First-principles data

| Formula | Space group | Theory | Result |
|---|---|---|---|
| YbPt2Si | Pnma | DFT (r2SCAN) | Yb 5d orbital occupancy per atom 2.1; occupied Yb 5d band center relative to the Fermi level -3.91 eV; Yb 4f orbital occupancy per atom 13.5; occupied Yb 4f band center relative to the Fermi level -0.83 eV; Pt 5d orbital occupancy per atom 9.0; occupied Pt 5d band center relative to the Fermi level -3.72 eV |
| Y₂Fe₃Ir₂B₄ | Fmmm | DFT (r2SCAN) | B 2p orbital occupancy per atom 2.6; occupied B 2p band center relative to the Fermi level -3.74 eV |
| Ba₆Ag₅Ge | Immm | DFT (r2SCAN) | Ba 5p orbital occupancy per atom 6.0; occupied Ba 5p band center relative to the Fermi level -14.30 eV; Ag 4d orbital occupancy per atom 9.9; occupied Ag 4d band center relative to the Fermi level -4.87 eV; Ge 4s orbital occupancy per atom 1.8; occupied Ge 4s band center relative to the Fermi level -7.45 eV |
| KGdNiO₃ | Cmcm | r2SCAN+U | Ni 3d orbital occupancy per atom 8.2; mean energy of the filled nickel 3d states measured from the valence band edge -3.60 eV; O 2p orbital occupancy per atom 5.0; mean energy of the filled oxygen 2p states measured from the valence band edge -2.18 eV |
| NpSbBr₆ | C2 | r2SCAN+rVV10 | Np 6d orbital occupancy per atom 1.7; Np 5f orbital occupancy per atom 4.2; mean energy of the filled neptunium 5f states measured from the valence band edge -0.24 eV; Sb 5s orbital occupancy per atom 2.0; mean energy of the filled antimony 5s states measured from the valence band edge -8.53 eV; Sb 5p orbital occupancy per atom 2.1 |
| CeAs | Fm-3m | r2SCAN+rVV10 | Ce 5d orbital occupancy per atom 2.0; Ce 4f orbital occupancy per atom 1.1; occupied Ce 4f band center relative to the Fermi level -0.28 eV; As 4s orbital occupancy per atom 1.5; occupied As 4s band center relative to the Fermi level -10.07 eV; As 4p orbital occupancy per atom 3.8 |
| 2H-YCuO₂ | P6₃/mmc | DFT (r2SCAN) | Y 4d orbital occupancy per atom 1.2; mean energy of the filled yttrium 4d states measured from the valence band edge -3.79 eV; Cu 3d orbital occupancy per atom 9.6; mean energy of the filled copper 3d states measured from the valence band edge -1.01 eV; O 2p orbital occupancy per atom 5.0; mean energy of the filled oxygen 2p states measured from the valence band edge -3.65 eV |
| CaCuSi₂ | P2₁/m | DFT (r2SCAN) | Cu 3d orbital occupancy per atom 9.7; occupied Cu 3d band center relative to the Fermi level -3.85 eV; Si 3p orbital occupancy per atom 3.4; occupied Si 3p band center relative to the Fermi level -3.40 eV |
| C₈H₈Br₂O₆ | P2₁/c | r2SCAN+rVV10 | Br 4p orbital occupancy per atom 5.0; mean energy of the filled bromine 4p states measured from the valence band edge -2.07 eV |
| Y₄Ga₃ | R-3 | DFT (r2SCAN) | Y 4d orbital occupancy per atom 2.0; occupied Y 4d band center relative to the Fermi level -1.75 eV; Ga 4s orbital occupancy per atom 1.2; occupied Ga 4s band center relative to the Fermi level -6.17 eV; Ga 4p orbital occupancy per atom 2.3; occupied Ga 4p band center relative to the Fermi level -1.67 eV |
| PtRh₂Te₂ | Ibam | DFT (r2SCAN) | Pt 5d orbital occupancy per atom 8.9; occupied Pt 5d band center relative to the Fermi level -3.79 eV; Rh 4d orbital occupancy per atom 8.4; occupied Rh 4d band center relative to the Fermi level -2.33 eV; Te 5s orbital occupancy per atom 1.7; occupied Te 5s band center relative to the Fermi level -12.70 eV |
| Fr2Sb3 | Fmmm | r2SCAN+rVV10 | Sb 5s orbital occupancy per atom 1.7; mean energy of the filled antimony 5s states measured from the valence band edge -9.08 eV; Sb 5p orbital occupancy per atom 3.7; mean energy of the filled antimony 5p states measured from the valence band edge -2.26 eV |
| Zr₅Bi₃P | P6₃/mcm | DFT (r2SCAN) | P 3p orbital occupancy per atom 3.7; occupied P 3p band center relative to the Fermi level -4.24 eV |
| C₆H₁₀N₆O₄ | P-1 | r2SCAN+rVV10 | N 2p orbital occupancy per atom 4.0; mean energy of the filled nitrogen 2p states measured from the valence band edge -4.72 eV |
| ordered Ge₀.₃₁₂₅Si₀.₆₈₇₅ | P1 | DFT (r2SCAN) | Ge 4s orbital occupancy per atom 1.3; mean energy of the filled germanium 4s states measured from the valence band edge -9.31 eV; Ge 4p orbital occupancy per atom 2.8; mean energy of the filled germanium 4p states measured from the valence band edge -3.61 eV; Si 3p orbital occupancy per atom 2.8; mean energy of the filled silicon 3p states measured from the valence band edge -3.80 eV |
| C₇H₄Cl₂O | P2₁/c | r2SCAN+rVV10 | Cl 3p orbital occupancy per atom 5.0; mean energy of the filled chlorine 3p states measured from the valence band edge -2.97 eV |